am-InGaZnO4, In atom (bonded to 5 O and 1 H; to 6 O without the defect; 2.16 Å from the defect) at an O vacancy holding two H (charge +2; as one H on metal and a hydroxyl; the missing O was bonded to 3 In and 1 Zn; nearest metals Zn at 1.7 Å, In at 2.2 Å, In at 2.3 Å, In at 2.5 Å and Zn at 3.0 Å) | HSE06 on r2SCAN geometries (remark: such values missed their lab check, which had only other elements; a learned potential made the glass) | ¹¹⁵In C_Q: -209 MHz
α-quartz O2Si (P3221, no. 154), fluorine–carbon defect pair (F_O–C_Si), charge 0, spin 1/2, about C1 symmetry, nucleus: F with 1 Si at 1.58 Å, part of the defect, 2.85 Å from the atom with the most spin | r2SCAN on HSE06 geometries (remark: in a test radical the isotropic part was over 25% off the all-electron value) | ¹⁹F isotropic hfc constant: 24.8 MHz | ¹⁹F axial hyperfine parameter (A∥ − a_iso)/2: 2.21 MHz